First-principles data

* LaMoO5 (space group P21/c, monoclinic): DFT (r2SCAN) depth of the self-trapped hole's level 2.63 eV, hole self-trapping energy 1.42 eV
* ZnB4O7 (space group Cmcm): DFT (r2SCAN) depth of the self-trapped hole's level 1.69 eV, hole self-trapping energy 0.45 eV
* GeH2K3NO3 (space group P-1, triclinic): DFT (r2SCAN) depth of the self-trapped hole's level 2.04 eV, hole self-trapping energy 0.824 eV
* downeyite (O2Se): r²SCAN+rVV10 depth of the self-trapped hole's level 1.45 eV, hole self-trapping energy 0.374 eV
* LiCuAl2O4 (space group I-4): DFT (r2SCAN) depth of the self-trapped hole's level 1.42 eV, hole self-trapping energy 0.66 eV
* HgMg3S4 (space group P-43m, cubic): DFT (r2SCAN) depth of the self-trapped hole's level 1.15 eV, hole self-trapping energy 0.22 eV
* CCsF3O (space group P21/c, monoclinic): r²SCAN+rVV10 depth of the self-trapped hole's level 3.62 eV, hole self-trapping energy 1.77 eV, hole hopping barrier 0.654 eV
* β-TaON (space group P21/c): r²SCAN+rVV10 depth of the self-trapped hole's level 0.70 eV, hole self-trapping energy 0.065 eV
* GeO5Sc2 (space group C2/c, monoclinic): DFT (r2SCAN) depth of the self-trapped hole's level 2.03 eV, hole self-trapping energy 0.751 eV
* BrOSc (space group Pmmn, orthorhombic): r²SCAN+rVV10 depth of the self-trapped hole's level 1.64 eV, hole self-trapping energy 0.522 eV
* S5SbSe (space group P1, triclinic): r²SCAN+rVV10 depth of the self-trapped hole's level 0.38 eV, hole self-trapping energy 0.094 eV
* CsNaO3Ti (space group Cmcm, orthorhombic): DFT (r2SCAN) depth of the self-trapped hole's level 2.10 eV, hole self-trapping energy 0.64 eV
* zircon LuO4V: DFT (r2SCAN) depth of the self-trapped hole's level 0.81 eV, hole self-trapping energy 0.29 eV, depth of the level of a hole self-trapped on O 0.81 eV
* BGaO4Pb (space group Pnma, orthorhombic): DFT (r2SCAN) depth of the self-trapped hole's level 1.01 eV, hole self-trapping energy 0.275 eV
* CuI4Na3 (space group Pmn21, orthorhombic): DFT (r2SCAN) depth of the self-trapped hole's level 0.71 eV, hole self-trapping energy 0.32 eV
* orthorhombic Ba2SiO4 (space group Pnma): DFT (r2SCAN) depth of the self-trapped hole's level 1.95 eV, hole self-trapping energy 0.72 eV, depth of the level of a hole self-trapped on O 1.95 eV